Computed values

With PBEsol, we obtain for O at the asymmetric 61.9° grain boundary (1 -5 5)/(-7 -1 1) (Σ17) in bcc Mo (lowest arrangement found, 2.82 solute atoms per nm²) (remark: not checked against measurements; the solute changed the boundary's structure; a lower structure may exist) a per-solute average segregation energy vs. the ground-state site in bulk Mo, negative if bound of -2.55 eV. With PBEsol on r2SCAN+rVV10 geometries, we obtain for rutile TiO2 with 1 Sn for Ti in 8 formula units ((001) film at 0% biaxial strain, space group C2/m, the ideal rutile cell's axes a ≤ b) (remark: this method missed its lab check) a clamped-ion permittivity ε_∞,a of 6.80, a b-axis optical permittivity of 6.80 and a cc component of the high-frequency dielectric tensor ε_∞ of 8.07.